{"compound": "Cu₂HgGeS₂Se₂", "space_group": "Fmm2", "method": "DFT-HSE06", "computed direct band gap [eV]": 0.877}
{"compound": "KHg₂PSe₄", "space_group": "I222", "method": "DFT-r2SCAN", "remark": "doubtful", "computed direct band gap [eV]": 0.670}